Simulation summary

formula & case & method & remark & result \\
\hline
amorphous Al2O3 & reaction Al-O + CH3OH → Al-OCH3 + H-O of one molecule with one Al-O bond, lowest found in a search over such bonds & PBE0-D3(BJ) on r2SCAN+rVV10 geometries & barely checked against measurements; a learned potential made the glass; probably about 0.2 eV too low, to judge by coupled cluster on molecules; the search is unsure in glasses with a metal; the molecule may have easier ways to react; the attacked bond doesn't fully break; a higher saddle may lie on the way & barrier height ΔE‡ relative to the infinitely separated molecule and glass 1.03 eV \\
amorphous organosilicate dielectric (SiCOH) averaging 0.67 methyl groups per silicon atom (simulated as Si$_{27}$C$_{18}$O$_{45}$H$_{54}$) & reaction Si-CH3 + HF → Si-F + CH4 of one molecule with one Si-CH3 bond, 1.83 Å bond selected for a low-energy activated complex, first shell of 3 O and 1 C for the attacked Si, 3 H and 1 Si for the leaving C, Si–C–neighbor angles 109°, 110°, 113° & r2SCAN+rVV10 & barely checked against measurements; the glass is a bond-switching model; probably about 0.2 eV too low, to judge by coupled cluster on molecules & barrier height ΔE‡ relative to the infinitely separated molecule and glass 1.32 eV; activation barrier ΔE‡ referenced to the molecule's most stable precursor state at the bond 1.75 eV \\
hydrogenated amorphous silicon carbonitride (SiCN:H) with 39% H (modelled as Si36N22C28H54) & reaction Si-H + HBr → Si-Br + H2 of one molecule with one Si-H bond, at one 1.5 Å bond picked for a low transition state, with the attacked Si bonded to 1 H, 2 N and 1 C, and the leaving H to 1 Si & r2SCAN on r2SCAN+rVV10 geometries & barely checked against measurements; the glass is a bond-switching model; probably about 0.2 eV too low, to judge by coupled cluster on molecules & barrier height ΔE‡ relative to the infinitely separated molecule and glass 0.81 eV; activation barrier ΔE‡ referenced to the molecule's most stable precursor state at the bond 1.06 eV \\
InGaZnO$_4$ with an amorphous structure & reaction Ga-O + H2 → Ga-H + H-O of one molecule with one Ga-O bond, at one 1.86 Å bond picked as typical, with the attacked Ga bonded to 4 O, and the leaving O to 2 Ga, 1 Zn and 1 In at angles of 83°, 98° and 116° to the bond & r2SCAN+rVV10 & barely checked against measurements; a learned potential made the glass; other bonds change too; probably about 0.2 eV too low, to judge by coupled cluster on molecules; the search is unsure in glasses with a metal; reducing the cations instead may be far more favourable; the attacked bond doesn't fully break & barrier height ΔE‡ relative to the infinitely separated molecule and glass 2.08 eV; activation barrier ΔE‡ referenced to the molecule's most stable precursor state at the bond 1.17 eV \\
clean Mo(110) & reaction GaMe3 → C3H8Ga* + H* (by C-H scission; GaMe3 = trimethylgallium) at a full inhibitor layer of butanethiol (bound by BuSH → C4H9S* + ½ H2; 5.9 per nm²), 1.54 nm² of surface per supercell & rev-vdW-DF2//r2SCAN+rVV10 & not checked against measurements; an unconfirmed saddle & transition-state energy referenced to the reactants at infinite separation 2.20 eV; E$_a$ from the adsorbed state 2.55 eV; inhibitor-induced shift in transition-state energy (inhibited minus uninhibited surface, each at its best site) 3.40 eV \\
methylated amorphous SiO2 (a model of SiOCH), with 2.8 Si-CH3 and 1.4 OH per nm² & reaction [C4H12NSi]* + Ru(C6H6)(chd) → [C4H12NSi]Ru(C6H6)* + chd (Ru(C6H6)(chd) = (benzene)(1,3-cyclohexadiene)ruthenium) at a full inhibitor layer of bis(dimethylamino)dimethylsilane (bound by SiMe2(NMe2)2 + H* → SiC4H12N* + C2H7N; 0.7 per nm²), 1.45 nm² cell & optB88-vdW//r2SCAN+rVV10 & not checked against measurements; from a constrained structure, not a true saddle; one patch of a glass that a learned potential made; the products lie above the transition state; the slab may have a lower form & transition-state energy referenced to the reactants at infinite separation 1.45 eV \\
bare W(110) & reaction HfCp2Me2 → Hf(C5H5)2Me* + Me* (HfCp2Me2 = bis(cyclopentadienyl)dimethylhafnium), 1.13 nm² cell & RPBE//r2SCAN+rVV10 & r2SCAN+rVV10 missed its lab check on barriers & transition-state energy referenced to the reactants at infinite separation 0.68 eV \\
amorphous HfO$_2$ surface bearing 6.7 OH groups per nm² & reaction O-H* + Hf(NEtMe)4 → O-Hf(NEtMe)3* + HNEtMe (Hf(NEtMe)4 = tetrakis(ethylmethylamido)hafnium) at a full inhibitor layer of acetylacetone (enol) (bound by Hacac + OH* → C5H7O2* + H2O; 3.3 per nm²), less one molecule per cell,, 1.19 nm² of surface per supercell & ωB97M-V//r2SCAN+rVV10 & not checked against measurements; one patch of a glass that a learned potential made & transition-state energy referenced to the reactants at infinite separation 0.27 eV; inhibitor-induced shift in transition-state energy (inhibited minus uninhibited surface, each at its best site) 2.52 eV; reaction energy to the adsorbed products, relative to the separated reactants 0.25 eV; reaction energy from the separated reactants to the separated products 0.88 eV \\
amorphous TiO$_2$ surface bearing 4.1 OH groups per nm² & reaction O-H* + TiCl4 → O-TiCl3* + HCl at a full inhibitor layer of butanethiol (bound by BuSH + OH* → C4H9S* + H2O; 2.7 per nm²), 1.46 nm² of surface per supercell & rev-vdW-DF2//r2SCAN+rVV10 & not checked against measurements; an unconfirmed saddle; one patch of a glass that a learned potential made & transition-state energy referenced to the reactants at infinite separation -0.50 eV; E$_a$ from the adsorbed state 0.80 eV; inhibitor-induced shift in transition-state energy (inhibited minus uninhibited surface, each at its best site) 0.30 eV \\
Si$_{40}$O$_{70}$ model of amorphous SiOₓ with x = 1.75 & reaction Si-O + H2O → Si-OH + H-O of one molecule with one Si-O bond, at one 1.64 Å bond picked for a low transition state and for a low product, with the attacked Si bonded to 3 O and 1 Si, and the leaving O to 2 Si at an angle of 139° to the bond & r2SCAN on r2SCAN+rVV10 geometries & barely checked against measurements; the glass is a bond-switching model; probably about 0.2 eV too low, to judge by coupled cluster on molecules & barrier height ΔE‡ relative to the infinitely separated molecule and glass 0.60 eV; activation barrier ΔE‡ referenced to the molecule's most stable precursor state at the bond 0.85 eV \\
a-MoO$_3$ with 4.1 OH/nm² (Mo native oxide model) & reaction [C2H3O2]* + Hf(NMe2)4 → NMe2* + [C2H3O2]Hf(NMe2)3* (Hf(NMe2)4 = tetrakis(dimethylamido)hafnium) at a full inhibitor layer of acetic acid (bound by AcOH + OH* → C2H3O2* + H2O; 4.1 per nm²), 1.46 nm² of surface per supercell & HSE06-D3(BJ)//r2SCAN+rVV10 & not checked against measurements; a lower path may exist; a structure isn't fully relaxed; from a constrained structure, not a true saddle; one patch of a glass that a learned potential made; the reference layer relaxed to a lower form & transition-state energy referenced to the reactants at infinite separation -0.75 eV \\
clean Cu(111) & reaction Hf(NMe2)4 → Hf(NMe2)3* + NMe2* (Hf(NMe2)4 = tetrakis(dimethylamido)hafnium) at a full inhibitor layer of pivalic acid (bound by tBuCOOH → C5H9O2* + ½ H2; 3.4 per nm²), 1.48 nm² of surface per supercell & r2SCAN+rVV10 & not checked against measurements; a higher saddle may lie on the way; an unconfirmed saddle; the inhibitors move aside, over an unknown barrier & transition-state energy referenced to the reactants at infinite separation 1.74 eV; E$_a$ from the adsorbed state 2.36 eV \\